Calculated properties

PW91 gives the Heusler MnCo2Ti (110) surface (4.1 Å slab) (remark: doubtful) a work function of 4.31 eV.
GGA-PBEsol predicts that the FeB-type HfSi (100) surface (Pnma) (13.6 Å slab) has a work function of 2.83 eV.
GGA-PBE predicts that the TiHfGe2Si2 (100) surface (C2) (8.8 Å slab) has a work function of 4.11 eV.
PBE+D2 gives a sheet of 1T-CoTe2 (3 monolayers) a work function of 4.84 eV.
LDA predicts that the WGeSi (100) surface (I4mm) (6.6 Å slab) has a work function of 4.85 eV.
RPBE+D3 predicts that a sheet of CuSnO2 (P4mm) (3 layers) has a work function of 4.98 eV.
WC gives a (10-10) film of TaN (roughly 8 angstroms thick) a work function of 4.39 eV.
WC gives the MoW2Si6 (010) surface (Immm) (7.9 Å slab) a work function of 4.51 eV.
GGA-PBE gives the Al4TiLa (11-20) surface (P6/mmm) (4.5 Å slab) a work function of 4.20 eV.
GGA-PBEsol predicts that the Bi2GaIn (001) surface (P-4m2) (9.6 Å slab) has a work function of 4.41 eV.
r²SCAN gives the (100) surface of Pd2GeSi (Pmn21) (6.9 Å film) a work function of 4.58 eV.
r2SCAN+D3(BJ) gives a sheet of TiSnSe2Te2 (Pm) (2 layers) (remark: doubtful) a work function of 5.48 eV.
GGA-PBE gives the MoTa (010) surface (Cmmm) (7.0 Å slab) a work function of 4.70 eV.
GGA-PBE predicts that the L12 AuAg3 (111) surface (Pm-3m) (9.6 Å slab) has a work function of 4.57 eV.
r2SCAN+SOC predicts that the alpha-ThSi2-type LaSi2 (100) surface (I41/amd) (4.3 Å slab) has a work function of 2.87 eV.
RPBE predicts that the HgSr (110) surface (Pm-3m) (8.5 Å slab) has a work function of 1.04 eV.
GGA-PBE gives a (110)-oriented surface of tetrataenite (NiFe) (5.2 Å slab) a work function of 4.64 eV.
GGA-PBEsol gives the CoFe4 (10-11) surface (R-3m) (4.2 Å slab) (remark: doubtful) a work function of 5.14 eV.
GGA-PBEsol predicts that the (100) surface of PtGe2 (Pnnm) (8.6 Å film) has a work function of 4.87 eV.
r²SCAN predicts that the InAg2 (11-20) surface (R3m) (6.1 Å slab) has a work function of 4.15 eV.
GGA-PBEsol predicts that the SnCuNi2 (100) surface (Ama2) (8.5 Å slab) has a work function of 4.77 eV.
GGA-PBE predicts that the Ti5C2N3 (010) surface (Immm) (8.5 Å slab) has a work function of 3.33 eV.
PW91 gives Sb substituting for Te (site 2 of 2) in a sheet of Ge4Te3Se (8.33% Sb) (remark: doubtful) a work function of 4.52 eV.
LDA+SOC predicts that the RhLaGe3 (100) surface (I4mm) (8.8 Å slab) has a work function of 4.31 eV.